HSE gives Fr$_{2}$NbSeBr$_{5}$ (#107) a conduction-band effective mass of 1.75 m_0.
mBJ gives SbAsN$_{2}$O$_{2}$ (#1) a conduction-band effective mass of 0.76 m_0.